compound	symmetry	system	method	result
Y4As3Te	P63/mmc	neutral As vacancy (site 2 of 2), 48-atom cell, from the pure elements	PET-OMat-S (machine-learned potential)	formation energy 3.85 eV
Cu4Ag3In3Sn2	Cm	-	DFT (PBEsol)	volume 19.3 Å³ per atom